Crystal, Symmetry, System, Functional, Remark, Ballistic conductance per unit width at E − E_F = -0.2 eV [G₀/nm], Ballistic conductance per unit width at E − E_F = -0.1 eV [G₀/nm], Ballistic conductance per unit width at E − E_F = +0.1 eV [G₀/nm], Ballistic conductance per unit width at E − E_F = +0.2 eV [G₀/nm]
Ru2Al3, I4/mmm, "free-standing 0.65 nm thick (110) film, 3 atomic layers, 300 K, current along [1-10]", r²SCAN, not checked against measurements, 5.50, 5.94, 4.97, 4.94